First-principles data

compound	case	method	remark	energy barrier [eV]	E(TS) − E(adsorbed products) [eV]
OH-terminated amorphous SiO2 (4.1 OH nm⁻²)	reaction O-H* + O-As(NMe2)2* → (O)2As(NMe2)* + HNMe2 (later ligand exchange; following O-H* + As(NMe2)3 → O-As(NMe2)2* + HNMe2; the grafted As is bonded to one O of the surface), in-plane supercell area of 1.45 nm²	HSE06-D3(BJ)//r2SCAN+rVV10	r2SCAN+rVV10 missed its lab check on barriers; a lower path may exist; one patch of a glass that a learned potential made; the saddle covers only part of the step	1.03	0.71